PtRb3O4 [I4/mmm], v_Rb^{0} defect (4-fold site), 32-atom cell by BEEF-vdW -> density of states within about 0.4 eV of the Fermi energy 1.000 states/eV per atom
IrV2C(11-20) surface [R3m], 8.5 Å film by HSE (remark: doubtful: it includes the strain energy of another functional's geometry) -> E_surf 3.4 J/m^2